{"formula": "Ba₂In₃MgPd₄", "sg": "P-4m2, no. 115", "case": "neutral Pd vacancy defect (site 1 of 3), supercell size: 30 atoms", "xc": "DFT-PBEsol", "DOS near EF (about ±0.4 eV) [states/eV per atom]": 0.545}
{"formula": "Hf2ZrTiN4", "sg": "P4/mmm", "case": "B substituting for N (next to 4 Hf and 2 Zr), 1 in 16", "xc": "DFT (r2SCAN)", "DOS near EF (about ±0.4 eV) [states/eV per atom]": 0.378}
{"formula": "Al₃FeRh₂", "sg": "P4/mmm, no. 123", "case": "neutral Fe vacancy defect, supercell size: 24 atoms", "xc": "DFT (LDA)", "DOS near EF (about ±0.4 eV) [states/eV per atom]": 0.428}
{"formula": "InMg₉Sn₂", "sg": "P4/mmm, no. 123", "case": "Pb dopant on an In site, 1 out of 4", "xc": "r²SCAN+SOC", "DOS near EF (about ±0.4 eV) [states/eV per atom]": 0.362}